Formula  Symmetry  System  Method  Remark  Result
rutile GeO2  -  N replacing O paired with Ga replacing Ge (N_O–Ga_Ge), charge +4, C1 symmetry, atom: the defect's N, with 2 O as neighbours  r2SCAN  -  ωE (stiffest axis, all other atoms clamped) 988 1/cm; ν̃_E (intermediate-stiffness axis, all other atoms fixed) 949 1/cm; lowest vibrational wavenumber from the single-atom partial Hessian (all other atoms frozen) 427 1/cm
BN  F-43m  C on N's site next to a vacancy of B, charge -2, C3v symmetry, atom: the defect's C, with 3 B as neighbours  r2SCAN  -  ωE (stiffest axis, all other atoms clamped) 979 1/cm; ν̃_E (intermediate-stiffness axis, all other atoms fixed) 970 1/cm; lowest vibrational wavenumber from the single-atom partial Hessian (all other atoms frozen) 585 1/cm
InP  -  missing In atom paired with Si replacing In (v_In–Si_In), charge -1, C1 symmetry, atom: the defect's Si, with 4 P as neighbours  r2SCAN  a nearby empty level may soften the modes too much  ωE (stiffest axis, all other atoms clamped) 365 1/cm; ν̃_E (intermediate-stiffness axis, all other atoms fixed) 326 1/cm; lowest vibrational wavenumber from the single-atom partial Hessian (all other atoms frozen) 323 1/cm
α-Al2O3  R-3c  N on O's site next to Si on Al's site, charge -2, C1 symmetry, atom: the defect's Si, with 1 N and 2 O as neighbours  r2SCAN  -  ωE (stiffest axis, all other atoms clamped) 632 1/cm; ν̃_E (intermediate-stiffness axis, all other atoms fixed) 523 1/cm; lowest vibrational wavenumber from the single-atom partial Hessian (all other atoms frozen) 493 1/cm
ferroelectric orthorhombic HfO2  -  Y replacing Hf paired with N replacing O (Y_Hf–N_O), charge 0, at a 3-fold site of O, C1 symmetry, atom: the defect's N, with 1 O, 3 Hf and 1 Y as neighbours  r2SCAN  -  ωE (stiffest axis, all other atoms clamped) 714 1/cm; ν̃_E (intermediate-stiffness axis, all other atoms fixed) 518 1/cm; lowest vibrational wavenumber from the single-atom partial Hessian (all other atoms frozen) 426 1/cm
4H-SiC  P63mc  vanadium replacing Si paired with a Si antisite on the C site, 4H polytype, charge -1, C3v symmetry, atom: the defect's Si, with 3 Si and 1 V as neighbours  r2SCAN  -  ωE (stiffest axis, all other atoms clamped) 479 1/cm; ν̃_E (intermediate-stiffness axis, all other atoms fixed) 474 1/cm; lowest vibrational wavenumber from the single-atom partial Hessian (all other atoms frozen) 473 1/cm
zinc-blende GaAs  F-43m  S on As's site next to Zn on Ga's site, charge 0, C3v symmetry, atom: the defect's S, with 3 Ga and 1 Zn as neighbours  HSE06 at r2SCAN's lattice  -  Einstein frequency along the stiffest axis (all other atoms fixed, 64-site supercell, single k-point) 251 1/cm
AlN  -  O replacing N paired with O replacing N (O_N–O_N), charge 0, C1 symmetry, atom: the defect's O with the shorter distance to its nearest Al, with 3 Al as neighbours  HSE06 at r2SCAN's lattice  -  ωE (stiffest axis, all other atoms clamped) 619 1/cm